Computed values

* Sc2GeSe4 in Fd-3m, F on Se's site: r2SCAN+rVV10 with HSE06 band edges transition level above valence band (+1/0) 1.22 eV, transition level below conduction band (+1/0) 0.03 eV
* Ca2TiO4 in Pnma, Nb on Ti's site: HSE06 transition level above valence band (+1/0) 4.71 eV, transition level below conduction band (+1/0) 1.12 eV, transition level above valence band (0/-1) 5.77 eV, transition level below conduction band (0/-1) 0.06 eV
* KMgP3O9 in P-6c2, K on Mg's site: r2SCAN with HSE06 band edges (remark: further charges may be stable) unpaired electrons (charge 0) 1, unpaired electrons (charge -1) 0.00
* Sr5As3H in P63/mcm, (10-10) surface, ending in As over Sr: r2SCAN+rVV10 surface energy 0.96 J/m2
* BaPt4Si4 in I4/m, (310) surface, ending in Si over Pt: r2SCAN surface energy 1.10 J/m2
* stibioclaudetite (SbAsO3) in P21/c, Cl_{O} defect, 4e (0.02, 0.59, 0.67): r2SCAN+rVV10 with HSE06 band edges (remark: further charges may be stable) transition level above valence band (+1/-1) 3.02 eV, transition level below conduction band (+1/-1) 1.47 eV
* Au0.746Pt0.254 in Fm-3m, random-alloy phase: r2SCAN mean nearest neighbour distances (Au–Au) 2.89 Å, mean nearest neighbour distances (Au–Pt) 2.87 Å, mean nearest neighbour distances (Pt–Pt) 2.85 Å
* rhombohedral WLa6O12 in R-3, V_{La} defect: r2SCAN with HSE06 band edges transition level above valence band (+3/+2) 0.77 eV, transition level below conduction band (+3/+2) 3.80 eV, transition level above valence band (+2/0) 1.31 eV, transition level below conduction band (+2/0) 3.25 eV, transition level above valence band (-2/-3) 2.04 eV, transition level below conduction band (-2/-3) 2.53 eV
* cubic perovskite CsHgF3 in Pm-3m, (210) surface, ending in half a plane of CsF over HgF2, from the bulk band edges: r2SCAN ionization energy 5.61 eV
* MgBeSi2P4 in I-4, (101) surface, ending in half a plane of Mg over P and Be, from the bulk band edges: r2SCAN electron affinity 3.68 eV
* triclinic C32H28F6N8O4Zn in P-1, V_{H} defect: HSE06 (remark: further charges may be stable) transition level above valence band (0/-1) 3.71 eV, transition level below conduction band (0/-1) 1.56 eV
* orthorhombic GaBi3S6 in Cmc21, F_{S} defect, Wyckoff position 8b at (0.16, 0.03, 0.29): r2SCAN+rVV10 with HSE06 band edges transition level above valence band (+1/-1) 1.67 eV, transition level below conduction band (+1/-1) 0.47 eV